{"compound": "MoF₆* dissociation to MoF₅* + F* on CO/Mo(110) with 10.7 CO species/nm²", "system": "surface cell area 1.12 nm²", "method": "rev-vdW-DF2", "remark": "this method missed its lab check on clean surfaces' barriers; it binds differently on the clean surface; the clean surface's value is doubtful", "change in transition-state energy from the clean surface, with both energies relative to the gas [eV]": 2.02}